Calculated properties

4H-SiC, complex of a chlorine-for-carbon substitution and a beryllium-for-silicon substitution, ground-state configuration in each charge state
functional: DD-r2SCAN
remark: not checked against measurements
relaxation volume of the defect with charge +1, electron chemical potential at the VBM: 6.9 Å³
relaxation volume of the defect with charge +1, electron chemical potential at the CBM: 7.3 Å³
formation energy shift per percent of tensile biaxial (001) strain, q = +1, at E_F = E_V: -221 meV/%
minimum ∂E_form/∂ε over orientations, uniaxial tension along [100] with lateral relaxation, charge state +1, Fermi level at E_v: -93 meV/%
max. dE_f/dε over orientations (uniaxial stress ∥ [100], tensile ε > 0, q = +1, E_F = E_VBM): -86 meV/%

diamond (C), complex of the carbon self-interstitial and aluminum at a substitutional site, ground-state configuration in each charge state
functional: r²SCAN
relaxation volume of the defect with charge 0: 19.4 Å³
minimum dE_f/dε over defect orientations for biaxial tensile strain in the (001) plane, charge state 0: -1257 meV/%
biaxial strain coefficient of the defect formation energy ((001) plane, tensile positive), highest value over all orientations, charge state 0: -705 meV/%
strain derivative of the defect formation energy for uniaxial stress along [110] (tensile strain positive), charge state 0, minimum over defect orientations: -662 meV/%
strain derivative of the defect formation energy for uniaxial stress along [110] (tensile strain positive), charge state 0, maximum over defect orientations: -292 meV/%